DFT results

r2SCAN meta-GGA predicts that K2La2O(BO3)2 (space group P21/c, no. 14) has a calculated density of 4.41 g/cc, an energy above the convex hull of competing phases of -32 meV atom⁻¹ and a cohesive energy (E_coh) of 6.22 eV/atom.
r2SCAN meta-GGA gives Ni6SiAs (space group P4/mmm) a calculated density of 8.76 g/cc, an energy above the convex hull of competing phases of 35 meV atom⁻¹, a cohesive energy (E_coh) of 4.71 eV/atom and a DOS at the Fermi level of 0.47 per eV per atom.
r2SCAN meta-GGA predicts that MgV2O5 (space group Cmcm, no. 63) has a calculated density of 3.40 g/cc, an energy above the convex hull of competing phases of 32 meV atom⁻¹ and a cohesive energy (E_coh) of 5.89 eV/atom.
r2SCAN meta-GGA gives K2AuP (space group Cmcm, no. 63) a calculated density of 4.55 g/cc, an energy above the convex hull of competing phases of -60 meV atom⁻¹ and a cohesive energy (E_coh) of 2.73 eV/atom.
r2SCAN meta-GGA predicts that NiPdSn2 (space group P21/m, no. 11) has a calculated density of 9.17 g/cc, an energy above the convex hull of competing phases of 42 meV atom⁻¹, a cohesive energy (E_coh) of 4.13 eV/atom and a DOS at the Fermi level of 0.38 per eV per atom.
r2SCAN meta-GGA predicts that B-type yttrium oxide has a calculated density of 5.45 g/cc, an energy above the convex hull of competing phases of 34 meV atom⁻¹ and a cohesive energy (E_coh) of 7.19 eV/atom. Experimentally, it has a density of 5.41 g/cm³ (monoclinic, theoretical (X-ray) density). Experimentally, Y2O3 (Ia-3) has a cohesive energy of 7.257 eV per atom (heats of formation).
r2SCAN+U predicts that Mn2CrSbO6 (space group P21/c) has a calculated density of 5.92 g/cc and an energy above the convex hull of competing phases of 31 meV atom⁻¹.
r2SCAN meta-GGA gives Ra2CuScO4 (space group P4/mmm, no. 123) a calculated density of 7.36 g/cc, an energy above the convex hull of competing phases of -61 meV atom⁻¹ and a cohesive energy (E_coh) of 5.47 eV/atom.